First-principles data

According to GAM, PbZn4SSe4 (I-4m2) has a calculated Eg of 1.2 eV.
According to PET-OMat-S (machine-learned potential), ScCu2Ni2In (P-4m2, tetragonal) has a C44 of 62.37 GPa, a Poisson's ratio (Voigt–Reuss–Hill average) of 0.312, a polycrystalline P-wave velocity of 4.920 km s⁻¹, an isotropic aggregate VS of 2.570 km s⁻¹ and a θD from elastic constants of 353.6 K.
At the GGA-PBEsol level, Mg2CuGaSe4 (Aem2) shows an energy per atom referenced to the I-42m atomic arrangement of 6.903 meV/atom and a hole eff. mass (directional harmonic avg.) of 0.376 m_0.
At the r2SCAN+D3(BJ) level, Zr3SSe3Te2 (P3m1, trigonal) shows a lattice parameter along the a axis of 3.821 Å, a lattice parameter c of 19.05 Å, a crystallographic density Dx of 5.499 g/cm3, a mean NN distance of 2.707 Å, a shortest S–X distance (X in the first shell) of 2.584 Å and a largest S–ligand distance in the first coordination shell of 2.584 Å.